First-principles data

| crystal | space group | case | method | remark | result |
|---|---|---|---|---|---|
| Hf₅NiSb₃ | P6₃/mcm, no. 193 | r2SCAN structure | r²SCAN + SOC | - | specific Sharvin conductance, (0001) plane 0.553 ×10¹⁵ S/m²; specific Sharvin conductance, (101̄0) plane 0.237 ×10¹⁵ S/m²; specific Sharvin conductance, (112̄0) plane 0.237 ×10¹⁵ S/m²; specific Sharvin conductance, (101̄1) plane 0.468 ×10¹⁵ S/m² |
| amorphous hydrogenated silicon carbonitride (a-SiCN:H) containing 39 at.% hydrogen (Si₃₆N₂₂C₂₈H₅₄ model) | - | reaction Si-C + NH3 → Si-NH2 + H-C of one molecule with one Si-C bond, mean over 3 typical bonds | PBE0-D3(BJ) on r²SCAN+rVV10 geometries | barely checked against measurements; the glass is a bond-switching model; probably about 0.2 eV too low, to judge by coupled cluster on molecules | ETS (vs. free gas + empty glass) 2.91 eV; ETS − E(lowest state of the molecule beside the bond) 3.13 eV |
| reaction Mo((CH3)3CN)(N(CH3)2)2* → Mo((CH3)3CN)(N(CH3)2)* + N(CH3)2* on Si-terminated hexagonal MoSi2(10-11) | - | - | harmonic transition-state theory on rev-vdW-DF2 | this method missed its lab check on barriers; only an estimate, as no saddle converged | lg(k_fwd/s⁻¹) at 200 °C 9.0; lg(k_fwd/s⁻¹) at 300 °C 9.7; lg(k_fwd/s⁻¹) at 400 °C 10.2; log10(k_rev/s⁻¹) at 300 °C, per site at unit coverages 3.7 |
| reaction CHCHCHCHC* + O* → CCHCHCHC* + OH* on the Ru(101̄5) surface | - | - | RPBE//rev-vdW-DF2 | - | ΔE‡ from the separately adsorbed reactants 1.51 eV |
| electron-induced dipolar dissociation of gaseous CoOF₂ into F⁻ and CoOF⁺ | - | - | CCSD(T)//ωB97X-D3(BJ) | not checked against measurements; some of this molecule's thresholds have a large triples correction; a ground state's spin is unsure | thermodynamic energy threshold E_thr at 0 K 11.12 eV |
| amorphous InGaZnO₄ cooled from the melt at 270 K/ps | - | In atom (bonded to 6 O at 2.12 to 2.22 Å), defect-free, quenched sample 6 | LAK on r²SCAN geometries | such values missed their lab check, which had only other elements; a learned potential made the glass | ¹¹⁵In NQCC (C_Q) -104 MHz |
| gaseous Ir(MeCp)(chd) | - | 10 Pa in 100 Pa of N2, chd: 1,3-cyclohexadiene | unimolecular rate theory on ωB97M-V//PBE0-D3(BJ) | this method missed its lab check on main-group rates; faster routes may be missing | decadic logarithm of the maximum total rate coefficient for single-step unimolecular decomposition in s⁻¹ at 100 °C -33.5; decadic logarithm of the maximum total rate coefficient for single-step unimolecular decomposition in s⁻¹ at 200 °C -22.2; decadic logarithm of the maximum total rate coefficient for single-step unimolecular decomposition in s⁻¹ at 300 °C -14.9; decadic logarithm of the maximum total rate coefficient for single-step unimolecular decomposition in s⁻¹ at 400 °C -9.7; T(k_tot,upper = 0.01 s⁻¹) for one-step unimolecular decomposition 640 °C |
| corundum (aluminum oxide) | - | defect pair of an oxygen vacancy defect and an oxygen vacancy defect, in its lowest form at each charge | DD-r²SCAN | not checked against measurements | V_rel (q = +1, EF = VBM) 0.0 Å³; relaxation volume in charge state +1 with the Fermi level at the conduction band minimum 8.0 Å³ |
| gas-phase dissociative ionization e⁻ + CrMe → Cr + CH3⁺ + 2 e⁻ | - | - | PBE0-D3(BJ)//ωB97X-D3(BJ) | not checked against measurements | thermodynamic energy threshold E_thr at 0 K 11.86 eV |
| alpha-quartz SiO2 | P3221 | B on Si's site, charge 0, spin 1/2, about C1 symmetry, nucleus: O with 2 Si at 1.60 to 1.62 Å, 2.59 Å from the atom with the most spin | hybrid DFT (HSE06) | - | a_iso(¹⁷O) -2.75 MHz; b(¹⁷O) in A∥ = a + 2b -8.60 MHz; ¹⁷O NQCC -5.36 MHz; ηQ 0.38; ∫(ρ↑ − ρ↓) dV over the atom's Voronoi cell 0.044 electrons; site-projected net spin of s character (PAW sphere) 0.001 electrons |
| free-standing (001) slab of tetragonal (P42/nmc) ZrO₂ with 8 cation layers | - | indexed on a 3.6 × 3.6 × 5.2 Å cell, bare | r²SCAN+rVV10 | the same calculation in HSE06 missed its lab check; the k-mesh can miss a band edge | ionisation energy I from bulk Ev (mean of top and bottom faces) 8.15 eV |
| rutile TiO2 with 4 Sc for Ti and 4 Sb for Ti in 8 formula units | - | lowest arrangement found, stress-free, space group Cmmm, the ideal rutile cell's axes a ≤ b, single domain at 0 K and fixed strain | DFT-PBEsol | the same calculation in r2SCAN+rVV10 missed its lab check; undoped rutile TiO2 comes out much too soft | lowest principal value of the static dielectric constant κ 13.9; intermediate principal component of the diagonalized static dielectric tensor 15.4; maximum static dielectric eigenvalue ε_max 15.7 |
| α-Ga2O3 | R-3c | Gd on Ga's site | hybrid DFT (HSE06) | - | lowest stable charge state 0.00 e |
| cleavage of the Si–O bond by aqueous F⁻ in the Si(OH)₃-OSiH₃ cluster model of SiO₂ | - | 1 further explicit water, etchant at 1 mol/L, associative path | r²SCAN-D4/SMD//B3LYP-D4 | this method missed its lab check; with so few waters the separated reactants lie too high, so the etchant seems too reactive | Gibbs free energy of association of the separated reactants into the reactant complex at 25 °C -26.5 kJ/mol; Gibbs energy of activation Δ‡G for TS1 measured from the isolated reactants (formation of the Si-F bond, 25 °C) -1.4 kJ/mol; ΔG(INT) vs. separated reactants (adduct, 25 °C) -20.9 kJ/mol; ΔG_TS2 relative to the free reactants (Si-O breaking, T = 25 °C) 10.5 kJ/mol; Gibbs energy ΔG of the post-reactive complex relative to the reactants at infinite separation (25 °C) -15.7 kJ/mol |
| O vacancy in amorphous In–Ga–Zn–O with a cation ratio In:Ga:Zn of 5:1:6 | - | 162-atom sample no. 2, Fermi level at the conduction band minimum, against ½O2 | HSE06 (relaxed in HSE06) | a learned potential made the glass; not checked against measurements; corrected for the glass's own relaxation | E_f + Em (lowest formation energy, long-range migration barrier), q = +2 3.13 eV |
| Si(100)-(2×1), with one H on each dimer atom | - | etch step (*Si)2(*SiH)SiH + H2O(g) → (*Si)2(*SiH)Si(OH) + H2(g) (H2O replacing H), 1.18 nm² cell | rev-vdW-DF2//r²SCAN+rVV10 | r2SCAN+rVV10 missed its lab check on barriers | Ea from the adsorbed state 1.54 eV; ΔETS (relative to the separated reactants) 1.33 eV; activation energy of the reverse reaction, measured from the adsorbed products 1.97 eV; overall barrier height with desorption, max(Ej − Ei) for state j after state i 1.54 eV |
| ferroelectric Pca2_1 Hf₀.₅Zr₀.₅O₂(001) film sandwiched between Ti-terminated TiN(111) electrodes under short-circuit conditions | - | 8 cation planes thick, ordered alloy, rock-salt TiN strained to fit the film, abrupt single-domain model, polarization counted from cubic fluorite, with 1/2 O added for each outermost cation at its top interface, polarized toward the top interface | RPBE on r²SCAN+rVV10 geometries | not checked against measurements; the reference film became distorted at an interface; includes any change in the interface's reconstruction | ΔE vs. stoichiometric interface (ref. O₂, 0 K, no correction) -4.65 eV per O added |
| wurtzite GaN with Gd on 16.7% of the cation sites | - | stress-free, one quasi-random Ga40Gd8N48 cell, single domain | r²SCAN+rVV10 | not checked against measurements | elastic stiffness coefficient c11 (Voigt notation) 283 GPa; elastic stiffness coefficient c12 (Voigt notation) 132 GPa; elastic stiffness coefficient c13 (Voigt notation) 113 GPa; elastic stiffness coefficient c33 (Voigt notation) 289 GPa; elastic stiffness coefficient c44 (Voigt notation) 74 GPa |
| Ni substituting for Si at the (011) twin boundary in MnP-type NiSi | - | 1.51 solute atoms per nm² | DFT (r2SCAN) | the solute's site lies off the boundary plane | min. Ni-Si interatomic distance, d_min 2.34 Å; minimum Ni-Ni distance 2.34 Å; net atomic charge of the Ni solute from Bader analysis -0.15 e; expansion normal to the boundary relative to the clean boundary -0.07 Å |
| TiO₂ in the anatase structure with Ti-site substitution of 5 Ge per 8 f.u. | - | one quasi-random cell, stress-free, space group P2 | r²SCAN+rVV10 | not checked against measurements | theoretical band gap 3.10 eV |
| bare Cu(100) | - | ordered monolayer of the carboxylic acid C11H5F17O2 (R-COOH → RCOO* + ½ H2, R = 1H,1H,2H,2H-perfluorodecyl), 2.25 molecules per nm², 1 per cell | rev-vdW-DF2 | - | gauche defect count of the molecular tails 0 per cell; mean number of adsorbate–substrate bonds 3 per molecule; mean d(O_mol–Cu_surf) 2.08 Å |
| clean (100) surface of TiN | - | bis(ethylbenzene)molybdenum adsorbed on a full inhibitor layer of ethanol (bound by EtOH → C2H5O* + ½ H2; 6.7 per nm²), 1.78 nm² cell | rev-vdW-DF2//r²SCAN+rVV10 | not checked against measurements; its electronic state is in doubt | adsorption energy of the intact molecule, negative when bound -0.60 eV |
| tungsten disilicide | I4/mmm, no. 139 | stacking fault with (110) as the fault plane, with a shift of 1/4[1-11], under 3% compressive strain along the plane's normal, counting the work against that constant stress | DFT (r2SCAN) | rough | normal displacement across the fault (positive for expansion) -0.08 Å |
| free-standing (110) slab of tetragonal (P42/nmc) Hf₀.₅Zr₀.₅O₂ with 4 cation layers | - | indexed on a 3.6 × 3.6 × 5.2 Å cell, Hf and Zr in alternate planes, with 2 H2O taken up on each face per 26 Å² cell | one-shot HSE06 on r²SCAN+rVV10 orbitals and geometries | not checked against measurements; sensitive to the arrangement of H; the k-mesh can miss a band edge | electron affinity (EA) based on the bulk conduction band edge, averaged over the top and bottom surfaces 0.59 eV |